Simulation summary

Within r2SCAN, WP2 (Cmc21, orthorhombic) is found to have a longest P–neighbour distance in the first coordination sphere of 2.152 Å.
MgBe3Ge4P8 (C2, monoclinic) ((001)-plane biaxial strain: -2.25%) was studied in HSE06, where its longest P–neighbour distance in the first coordination sphere equals 2.406 Å and its εzz (z normal to the (001) plane) equals 1.295 %.
Within r2SCAN, In5AlP3Sb3 (Amm2) (+2.4% uniaxial strain along [010]) is found to have a longest P–neighbour distance in the first coordination sphere of 2.965 Å and a mean lateral strain ε_lat of -0.506 %.
Within r2SCAN, Mg3P2O8 (Cmce, orthorhombic) ((001)-plane biaxial strain: -1%) is found to have a longest P–neighbour distance in the first coordination sphere of 1.592 Å and an εzz (z normal to the (001) plane) of 0.691 %.
Within HSE06+D3, PF3 (Ama2, orthorhombic) is found to have a longest P–neighbour distance in the first coordination sphere of 1.578 Å.
AgPS (Pnma) (at 1.5 GPa) was studied in HSE06, where its longest P–neighbour distance in the first coordination sphere equals 2.421 Å and its relative volume change equals -2.470 %.
Within r2SCAN, InGa6P4Sb3 (Cm, monoclinic) (uniaxial strain ε = +1.5% along [010]) is found to have a longest P–neighbour distance in the first coordination sphere of 2.566 Å and a mean lateral strain ε_lat of -0.321 %.
TaAsP (P2/c) (-0.8% uniaxial strain along [010]) was studied in r2SCAN, where its longest P–neighbour distance in the first coordination sphere equals 2.978 Å and its mean lateral strain ε_lat equals 0.143 %.
Within r2SCAN, Ba8Sn3GeP8 (P1, triclinic) ((001)-plane biaxial strain: -0.8%) is found to have a longest P–neighbour distance in the first coordination sphere of 2.487 Å and an εzz (z normal to the (001) plane) of 0.551 %.
Within r2SCAN, In3GaP4 (Amm2) (+0.75% biaxial strain in the (001) plane) is found to have a longest P–neighbour distance in the first coordination sphere of 2.580 Å and an εzz (z normal to the (001) plane) of -0.776 %.
Within HSE06, In2Ga3P5 (Cm) (-1.2% uniaxial strain along [010]) is found to have a longest P–neighbour distance in the first coordination sphere of 2.543 Å and a mean lateral strain ε_lat of 0.292 %.
POCl3 (Pmn21, orthorhombic) (1.5 GPa) was studied in HSE06+D3, where its longest P–neighbour distance in the first coordination sphere equals 1.452 Å and its relative volume change equals -16.21 %.
In4AlP3Sb2 (Imm2) (at 2 GPa) was studied in HSE06, where its longest P–neighbour distance in the first coordination sphere equals 2.566 Å and its relative volume change equals -3.044 %.
Within r2SCAN, TaP (Cmcm, orthorhombic) ((001)-plane biaxial strain: +2%) is found to have a longest P–neighbour distance in the first coordination sphere of 2.931 Å and an εzz (z normal to the (001) plane) of 0.096 %.
Within HSE06+D3, C2Cl4N3P (Cmcm, orthorhombic) is found to have a longest P–neighbour distance in the first coordination sphere of 1.608 Å.
La4Cu4As3P (Imm2, orthorhombic) (3 GPa) was studied in r2SCAN, where its longest P–neighbour distance in the first coordination sphere equals 2.318 Å and its relative volume change equals -2.958 %.
InAlPAs (Pmm2, orthorhombic) (3 GPa) was studied in PBEsol, where its longest P–neighbour distance in the first coordination sphere equals 2.511 Å and its relative volume change equals -3.863 %.